Calculated properties

Task: estimate the DFT (r2SCAN) result for a (V_N + 2F) defect near the interface of SiO₂ on the polar surfaces of GaN (1.3 Å into the GaN from interface 1, the Ga face, (0001), of GaN against SiO2) (remark: one site in one model; shallow levels aren't counted).
Answer: stable charge with the Fermi level at the VBM of GaN 1 e and stable charge with the Fermi level at the CBM of GaN -1 e